Calculated properties

Compound	Case	Method	Remark	Arrhenius activation energy of the reaction from the adsorbed state (250 °C) [eV]	Log10 of the rate constant of the reaction from the adsorbed state in s⁻¹ (250 °C)	Log10 of the reverse rate constant in s⁻¹ (250 °C)	Log10 of the forward rate per site in s⁻¹, ignoring the reverse reaction (250 °C)
amorphous HfO2 with 6.7 OH/nm²	reaction Hf(NMe2)4 → HfC8H24N4(H)* (in which the surface's O-H bond parts, with what it took from the surface in brackets; Hf(NMe2)4 = tetrakis(dimethylamido)hafnium) at a full inhibitor layer of pinacolborane (bound by HBpin + H* → BC6H12O2* + H2; 3.3 per nm²), 1.19 nm² slab cell, gas phase at 10 Pa	transition-state theory on rev-vdW-DF2//r2SCAN+rVV10	not checked against measurements; a higher saddle may lie on the way; one patch of a glass that a learned potential made; with estimated vibrations	3.50	-23.8	4.0	-34.1